{"formula": "bare (010) surface of NiSi (space group Pnma, b < a and b < c)", "case": "C atom (bonded to N and 2 C) of intact adsorbed aniline, coverage 0.89 per nm²", "xc": "PBEsol ΔSCF on r²SCAN+rVV10 geometries", "remark": "not checked against measurements; the thin slab distorts; the surface is metastable, as it has a lower form", "core-level C 1s binding-energy shift (relative to C bonded to N and 2 C in gaseous aniline, after adding the adsorbate-free surface's work function) [eV]": -0.98}
{"formula": "Ni5Al3", "sg": "Cmmm", "case": "jump of one host Ni atom into a neighboring Ni vacancy, 2.6 Å jump with fractional vector 0.28, 0, 0.5, from the 2a Ni site to the 4h Ni site, with the a axis shorter than b", "xc": "LAK + a wind-force scattering model", "remark": "the same calculation in r2SCAN missed its lab check; its sign is often wrong in transition metals", "electromigration wind-force coefficient K, Z*_wind × ρ, with j parallel to the jump vector (negative = force in the direction of electron flow) [uOhm cm]": -50}
{"formula": "α-cristobalite SiO2(101) with 4.9 NH2 per nm²", "case": "gain peak (mostly the symmetric C-H stretch of CH3 bonded to N) in the infrared difference spectrum (after less before, reacting groups only, field normal to the surface, 20 cm-1 line width) of the step N-H* + Hf(NEtMe)4 → N-Hf(NEtMe)3* + HNEtMe, 1.6 nm² cell", "xc": "r²SCAN+rVV10", "remark": "such values missed their lab check in r2SCAN+rVV10; one of several forms of this termination; the product may have lower forms", "harmonic normal-mode frequency [cm⁻¹]": 2923}
{"formula": "H atom loss from gaseous Re(O)H to form ReO", "xc": "r²SCAN-D4//ωB97X-D3(BJ)", "remark": "not checked against measurements; a ground state's spin is unsure; lacks the spin-orbit correction", "bond dissociation energy at 0 K [eV]": 3.24}
{"formula": "gas-phase dissociative ionization e⁻ + Ru(dmpd) → Ru⁺ + dmpd + 2 e⁻", "case": "dmpd: 2,4-dimethylpentadienyl", "xc": "B2GP-PLYP-D3(BJ)//ωB97X-D3(BJ)", "remark": "not checked against measurements; an atom's spin-orbit lowering may be too small; spin-contaminated", "thermochemical threshold at 0 K [eV]": 10.51}
{"formula": "dissociation of adsorbed C2H6 into C2H5* and H* on Si-terminated t-MoSi2(112) (tetragonal)", "xc": "harmonic transition-state theory on r²SCAN+rVV10//rev-vdW-DF2", "remark": "the same calculation in rev-vdW-DF2 missed its lab check on barriers", "log10 k_fwd (s⁻¹) at 200 °C": -1.6, "log10 k_fwd (s⁻¹) at 300 °C": 0.7, "log10 k_fwd (s⁻¹) at 400 °C": 2.2, "lg(k_rev/s⁻¹) at 300 °C, site-normalised, unit coverages": -6.4, "log10 of the reaction probability per gas-surface collision at 300 °C": -11.3}
{"formula": "Al(N(CH3)2)Cl surface species on IrAl(110) whose outermost layer consists of Al and Ir atoms", "xc": "r²SCAN+rVV10//rev-vdW-DF2", "remark": "the same calculation in rev-vdW-DF2 missed its lab check", "ΔE_form, energy zero set by solid Al and CH4, NH3, HCl and H2 gases [eV]": -2.08}
{"formula": "AuAl", "sg": "P21/m, no. 11", "case": "Au_{i} center, cell with β = 92°", "xc": "r²SCAN + transition-state theory with r²SCAN vibrations", "remark": "this method missed its lab check on diffusion in compounds", "log10 Dd ∥ b (defect diffusivity in cm²/s, T = 300 °C)": -6.7}
{"formula": "gas-phase dissociative electron attachment e⁻ + SnCl4(PMe3) → SnCl3(PMe3)⁻ + Cl", "xc": "B2GP-PLYP-D3(BJ)//ωB97X-D3(BJ)", "remark": "not checked against measurements", "thermochemical threshold at 0 K [eV]": -0.02}
{"formula": "I_Ru in the outermost atomic layer of Ru(0001)", "case": "I relaxes off the site", "xc": "RPBE on rescaled rev-vdW-DF2 geometries", "remark": "the same calculation in rev-vdW-DF2 missed its lab check on pure metals", "I-for-Ru substitutional energy with μ(I) = E(HI, gas) − ½E(H2, gas) and μ(Ru) = E(solid Ru) per atom [eV]": -0.40, "segregation energy relative to the equivalent site 4.2 Å below the surface (negative if this site is favored) [eV]": -4.59}
{"formula": "corundum (alumina)", "case": "Ge_{Al} center", "xc": "r²SCAN with HSE06 band edges", "remark": "the host's gap may be too narrow; this method missed its lab check", "ε(1+/1-) − Ev [eV]": 5.64, "Ec − ε(1+/1-) [eV]": 2.47}
{"formula": "Si(100)-2×1 surface saturated with H–Si–Si–NH2 dimers, all oriented the same way within a row", "case": "C atom (in C5H8O2; bonded to 3 H and C; one of 2 alike) of reacted acetylacetone (enol) (inserted into a surface Si-Si bond), coverage 0.85 per nm²", "xc": "PBEsol ΔSCF on r²SCAN+rVV10 geometries", "remark": "other products may be lower", "C 1s XPS binding energy referred to the vacuum level of the surface before adsorption and calibrated to a single measured peak [eV]": 289.38}
{"formula": "pseudomorphic nickel on rhodium (111)", "case": "2 monolayers", "xc": "r²SCAN+rVV10", "remark": "the slab's magnetism may be an artefact", "work function [eV]": 4.43, "nearest-neighbour distance between first-layer atoms and substrate Rh atoms [Å]": 2.56, "atoms-in-molecules (AIM) charge per atom of the first layer [e]": 0.18, "absolute value of the Hirshfeld-projected spin moment per atom, top layer [μB]": 0.89, "d-band center of the topmost atomic layer (EF = 0) [eV]": -1.63}
{"formula": "isolated Y⁰–Ag⁰ atom pair", "case": "lowest electronic state found, relative to the separate atoms", "xc": "scalar-relativistic LDA", "remark": "not checked against measurements", "interaction energy at a separation of 2.2 Å [eV]": -1.312, "interaction energy at a separation of 2.4 Å [eV]": -2.110}
{"formula": "gaseous iPr", "case": "name: isopropyl radical", "xc": "binary-encounter-Bethe (BEB) theory on Hartree-Fock orbitals with an ωB97M-V threshold", "remark": "not checked against measurements", "kiz (Maxwellian, Te = 2 eV) [m³/s]": 3.3e-16, "kiz (Maxwellian, Te = 3 eV) [m³/s]": 2e-15, "kiz (Maxwellian, Te = 5 eV) [m³/s]": 1.1e-14, "kiz (Maxwellian, Te = 10 eV) [m³/s]": 5.7e-14}
{"formula": "isolated Y⁰–Ru⁰ atom pair", "case": "lowest electronic state found, relative to the separate atoms", "xc": "scalar-relativistic ωB97M-V", "remark": "not checked against measurements", "interaction energy at a separation of 0.7 Å [eV]": 840.1, "interaction energy at a separation of 0.8 Å [eV]": 510.3, "interaction energy at a separation of 0.9 Å [eV]": 305.5, "interaction energy at a separation of 1 Å [eV]": 182.2, "interaction energy at a separation of 1.1 Å [eV]": 108.9, "interaction energy at a separation of 1.2 Å [eV]": 64.66}
{"formula": "gas-phase dissociation SiH2(OMe2)⁺ → SiH(OMe2)⁺ + H", "xc": "ωB97M-V//ωB97X-D3(BJ)", "remark": "not checked against measurements", "dissociation energy D_0 [eV]": 2.19}
{"formula": "a 4-atom Mg cluster on W(110)", "case": "lowest form found, unreacted with the surface", "xc": "RPBE", "remark": "the same calculation in r2SCAN+rVV10 missed its lab check; the program warned about an electronic state", "single-atom removal energy, referenced to an isolated adatom on the surface [eV]": 0.11}
{"formula": "low-k organosilicate glass (SiCOH) with a 1:1 CH3:Si ratio (Si22C22O33H66 supercell)", "case": "one Xe atom, at one cell's bottleneck, centred 1.53 Å from the nearest atom of the undisturbed glass, closest contact Xe to H 2.87 Å", "xc": "transition-state theory on r²SCAN+rVV10", "remark": "not checked against measurements; the glass is a bond-switching model; what the saddle joins is unconfirmed; one of the path's saddles is unconfirmed, so the barrier may be too low; a lower path may be missing; the top is approximate, as no saddle converged; uncertain by an order of magnitude or more; a real film may be far more permeable", "base-10 logarithm of the gas permeability of that cell in mol/(m·s·Pa) at 25 °C in the dilute limit": -21.0, "base-10 logarithm of the gas permeability of that cell in mol/(m·s·Pa) at 200 °C in the dilute limit": -18.5, "base-10 logarithm of the gas permeability of that cell in mol/(m·s·Pa) at 400 °C in the dilute limit": -17.1}
{"formula": "appearance of O⁺ from gaseous SiOCl under electron impact (co-products: SiCl + 2 e⁻)", "xc": "ωB97M-V//ωB97X-D3(BJ)", "remark": "not checked against measurements", "thermochemical threshold at 0 K [eV]": 19.33}
{"formula": "isolated He⁰–Pt⁰ atom pair", "case": "lowest electronic state found, head-on collision, by centre-of-mass energy", "xc": "scalar-relativistic CCSD(T)", "remark": "not checked against measurements", "distance of closest approach r0 at E = 300 eV [Å]": 0.4748, "distance of closest approach r0 at E = 1000 eV [Å]": 0.3026, "distance of closest approach r0 at E = 3000 eV [Å]": 0.1853}
{"formula": "bare C54 TiSi2(001) surface", "case": "inhibitor layer of pyridine (bound by pyridine → C5H4N* + H*), 1.57 nm² cell", "xc": "RPBE//r²SCAN+rVV10", "remark": "r2SCAN+rVV10 missed its lab check on layers' densities and losses; the slab has a lower form", "incremental reaction energy per molecule from 3.8 to 4.5 molecules per nm² [eV]": 2.49}
{"formula": "tetragonal (P42/nmc) Hf0.5Zr0.5O2:Dy with Dy at a cation-site fraction of 18.8% and compensating V_O at an O-site fraction of 4.69%", "case": "stress-free, one quasi-random Hf13Zr13Dy6O61 cell", "xc": "DFT-PBEsol", "remark": "not checked against measurements; the tetragonal cell is distorted, and is tetragonal only on average; nearer to cubic than to tetragonal", "smallest pseudocubic lattice constant [Å]": 5.121, "intermediate edge length of the pseudocubic cell [Å]": 5.131, "max(apc, bpc, cpc) [Å]": 5.131}
{"formula": "amorphous In-Ga oxide (In:Ga = 1:5)", "case": "Ga atom (neighbours O at 1.84, 1.85, 1.86 and 1.87 Å; nearest metal Ga at 3.07 Å; 4.65 Å from the defect) at an O vacancy (charge +1; the missing O was bonded to 1 In and 2 Ga; nearest metals Ga at 1.5 Å, Ga at 2.0 Å, In at 2.5 Å, Ga at 3.3 Å and Ga at 3.6 Å)", "xc": "LAK on r²SCAN geometries", "remark": "not checked against measurements; a learned potential made the glass; the isotropic part lacks core polarization; this form is never the stable one in HSE06", "⁶⁹Ga isotropic hyperfine coupling constant [MHz]": 35.5, "smallest-magnitude principal component of the ⁶⁹Ga HFC tensor [MHz]": 33.9, "intermediate-magnitude ⁶⁹Ga A-tensor principal component [MHz]": 34.3, "principal ⁶⁹Ga hyperfine coupling constant of largest magnitude [MHz]": 38.2}
{"formula": "Rh(cyclo[CCHCHCHCH])* → Rh* + cyclo[CCHCHCHCH]* on Al/Rh-terminated RhAl(110)", "xc": "optB88-vdW//rev-vdW-DF2", "remark": "this method puts whole depositions too far uphill", "reaction energy at infinite separation of the adsorbed species [eV]": 0.45}
{"formula": "dissociation of adsorbed Ta(CH3)3Cl2 into Ta(CH2)(CH3)2Cl2* and H* on Si-terminated TaSi2(10-12)", "xc": "r²SCAN+rVV10//rev-vdW-DF2", "remark": "the same calculation in rev-vdW-DF2 missed its lab check; the barrier may be too low, as DFT didn't follow the whole path", "activation barrier relative to the adsorbed reactant [eV]": 0.57, "transition-state level on the energy profile, with the gas-phase reactant as zero [eV]": -0.69}
{"formula": "amorphous Si2N2O (1.7 NH2/nm², 3.4 OH/nm², 3.4 NH/nm²)", "case": "reaction O-H* + SiMe3(NMe2) → O-SiMe3* + HNMe2 (SiMe3(NMe2) = (dimethylamino)trimethylsilane), 1.18 nm² cell, gas at 10 Pa", "xc": "transition-state theory on HSE06-D3(BJ)//r²SCAN+rVV10", "remark": "not checked against measurements; its edge-sharing tetrahedra may be unusually reactive; one patch of a glass that a learned potential made; the slab has a lower form", "log10(k_des/s⁻¹) of the gaseous product at 250 °C": 12.9}
{"formula": "Y2Ru3Ge5", "sg": "Ibam, no. 72", "case": "r2SCAN structure, axes c < a < b", "xc": "r²SCAN + SOC", "ρ₀λ product along a (constant mean free path approximation) [×10⁻¹⁶ Ω m²]": 94.0, "ρ₀λ product along b (constant mean free path approximation) [×10⁻¹⁶ Ω m²]": 234, "(ρ₀λ)_c, constant mean free path [×10⁻¹⁶ Ω m²]": 55.0, "ρ0λ from the directionally averaged conductivity in the constant-mean-free-path approximation [×10⁻¹⁶ Ω m²]": 90.7}
{"formula": "an O vacancy with added H near the interface of amorphous HfO2 on amorphous In3GaZn2O8", "case": "5.1 Å into the amorphous HfO2 from interface 1", "xc": "HISS", "remark": "one site in one model; shallow levels aren't counted; the passivant doesn't stay bonded at the defect", "most stable defect charge state with the Fermi energy at the amorphous In3GaZn2O8 valence-band edge [e]": 3, "equilibrium charge state at EF = EC in a-In3GaZn2O8 [e]": 1}
{"formula": "amorphous In2O3", "case": "O atom (bonded to 3 In at 2.02 to 2.11 Å), defect-free, quenched sample 1", "xc": "HSE06 on r²SCAN geometries", "remark": "such values missed their lab check; a learned potential made the glass", "¹⁷O quadrupole coupling constant (C_Q) [MHz]": 5.09}
{"formula": "SiH3N(CH3)2* on Si-terminated NiSi2(111)", "xc": "detailed balance with unit sticking on r²SCAN+rVV10//rev-vdW-DF2", "remark": "the same calculation in rev-vdW-DF2 missed its lab check on binding energies", "log₁₀ of the desorption rate coefficient in s⁻¹ at 200 °C": 7.8, "log₁₀ of the desorption rate coefficient in s⁻¹ at 300 °C": 9.5, "log₁₀ of the desorption rate coefficient in s⁻¹ at 400 °C": 10.7}
{"formula": "Cl-covered Si(001)-2×1", "case": "reaction H(g) + Cl* → HCl(g) (abstraction by a radical) at a surface Ge atom next to Ge, 2.36 nm² cell", "xc": "RPBE//r²SCAN+rVV10", "remark": "r2SCAN+rVV10 missed its lab check on barriers", "activation barrier from the adsorbed state [eV]": 0.05, "energy of the transition state above the separated reactants [eV]": 0.13, "reverse activation energy from the adsorbed products [eV]": 1.38, "maximum uphill energy along the full pathway through desorption, from any state to any later one [eV]": 0.13}